Simulation summary

AuLuSi (P63/mmc, no. 194) was studied in MACE-MPA-0 (machine-learned potential), where its lowest zone-center optical phonon frequency (negative if imaginary) equals -88.72 cm⁻¹.

Within r2SCAN, Cu2Ti (P6/mmm, no. 191) (remark: without LO-TO splitting) is found to have a highest optical phonon frequency at Γ of 243 cm⁻¹.

Ag3Y2 (I4/mmm, no. 139) was studied in AM05, where its calculated electronic band gap equals 0.00 eV.

stannite Ag2GeS4Zn was studied in LDA, where its volume per atom equals 20.2 Å3/atom.